Crystal, Symmetry, Theory, Remark, Result
Ta2GaN, P63/mmc, r²SCAN, -, DOS at E_F with SOC 0.30 per eV per atom
Bi24V2O41, P222, r²SCAN shifted to the HSE06 gap with spin–orbit coupling, -, refractive index n_a at 589 nm 2.51; n_b(589 nm) 2.57; c-axis refractive index at 589 nm 2.48
Pd5Cu5B2, F-43m, r²SCAN, -, shear modulus G 60.4 GPa; E-modulus 164 GPa; Poisson coefficient 0.36; volumetric mass density 9.95 g/cc; bulk modulus of elasticity 189 GPa; universal anisotropy index A^U 0.04
CuPS, Pnma, r²SCAN, -, bulk/shear modulus ratio 2.02; longitudinal sound velocity 6.03 km/s; shear sound velocity 3.29 km/s; Debye-averaged speed of sound 3.67 km/s; θ_D 422 K; κ_min 1.0 W m-1 K-1
Eu2Te4O11, C2/c, r²SCAN, -, 44 component of the elastic stiffness tensor in Voigt notation 33.7 GPa; 55 component of the elastic stiffness tensor in Voigt notation 42.2 GPa; 66 component of the elastic stiffness tensor in Voigt notation 46.2 GPa; 15 component of the elastic stiffness tensor in Voigt notation -12.6 GPa; 25 component of the elastic stiffness tensor in Voigt notation -8.3 GPa; 35 component of the elastic stiffness tensor in Voigt notation -18.5 GPa
K4Y3ScO8, R-3m, r²SCAN, -, calculated bandgap 4.36 eV
Ba3La2YTe6, C2/m, r²SCAN+rVV10, "metallic, and in good metals electrons carry most of the heat", bulk/shear modulus ratio 1.86; longitudinal sound velocity 3.68 km/s; shear sound velocity 2.06 km/s; Debye-averaged speed of sound 2.29 km/s; θ_D 206 K; κ_min 0.39 W m-1 K-1
Sc5MnIr6, Immm, r²SCAN, -, 44 component of the elastic stiffness tensor in Voigt notation 95.7 GPa; 55 component of the elastic stiffness tensor in Voigt notation 66.3 GPa; 66 component of the elastic stiffness tensor in Voigt notation 95.1 GPa
W3Al4Ge2, C2, r²SCAN, -, average QTAIM charge of W -1.54 e; average QTAIM charge of Al 1.59 e; average QTAIM charge of Ge -0.86 e
BaNb7O9, P4/mmm, r²SCAN, -, "resistivity × MFP, worst axis 84.2 ×10⁻¹⁶ Ω m²"
Zr4CTe5, C2/m, r²SCAN+rVV10, -, mean imaginary part of the interband dielectric function from 800 to 2500 nm 15
Ag5AsO6, C2/m, r²SCAN, -, "ε″ (interband, 3 eV) 2.6; ε″ (interband, 5 eV) 2.8"
Ti2FeB2, Cmmm, r²SCAN, -, incompressibility 181 GPa
Pd3CuAg2, Cmmm, r²SCAN, -, Pd–Cu nearest-neighbor distance 2.63 Å; Pd–Ag nearest-neighbor distance 2.71 Å; smallest silver–silver separation d_min 2.80 Å
C14H14N4O4Zn, Cc, r²SCAN+rVV10, -, conduction-band density-of-states effective mass 2.3 m₀; effective density of states for electrons at T = 300 K 8.8e+19 per cm³; energy separation to the next conduction band 0.23 eV; effective hole mass 20 m₀; m_h* (DOS) 13 m₀; effective density of states at the valence band edge at 300 K 1.2e+21 per cm³
CsCu2MoBr8, C2/m, r²SCAN+U+rVV10, -, Cu–Br nearest-neighbor distance 2.29 Å; Mo–Br nearest-neighbor distance 2.60 Å; Cs–Br nearest-neighbor distance 3.61 Å
RhZrTe2, P21/c, r²SCAN+rVV10, -, Rh–Te nearest-neighbor distance 2.65 Å; Rh–Zr nearest-neighbor distance 2.80 Å
La2Rh3PtGa4, P-4m2, r²SCAN, -, La 5d projected DOS at the Fermi level (states/eV per La atom) 0.63; La 4f projected DOS at the Fermi level (states/eV per La atom) 0.088; Rh 4d projected DOS at the Fermi level (states/eV per Rh atom) 0.42; Pt 5d projected DOS at the Fermi level (states/eV per Pt atom) 0.14; Ga 4s projected DOS at the Fermi level (states/eV per Ga atom) 0.054; Ga 4p projected DOS at the Fermi level (states/eV per Ga atom) 0.42
Zr2BiP, P63/mmc, r²SCAN, -, magnitude of C_Q(Bi) 165 MHz; highest NQR transition frequency for Bi 27.6 MHz; electric field gradient V_zz at P 0.31 ×10²¹ V/m²; η_Q(P) 0.00
SrPd2Al9, I41/amd, r²SCAN, -, volume-specific absorption cross-section σ_abs/V of a small sphere in H₂O (400–700 nm) 11 μm²/μm³; volume-specific absorption cross-section σ_abs/V of a small sphere in H₂O (700–1350 nm) 2.7 μm²/μm³
LiAc2NbO6, P21/c, r²SCAN, -, non-SOC r2SCAN band gap 4.01 eV
HgFeF6, P-1, r²SCAN+U, -, net spin moment 0.00 μB/atom
K2TlCuCl5, P4/mmm, r²SCAN+rVV10, -, μ_0M_s 0.025 T; Fermi-level spin polarization -14 %
Ba2Sr2CaTi5O15, Pm, r²SCAN, -, Ti–O nearest-neighbor distance 1.81 Å; Ca–O nearest-neighbor distance 2.47 Å; Sr–O nearest-neighbor distance 2.66 Å; Ba–O nearest-neighbor distance 2.75 Å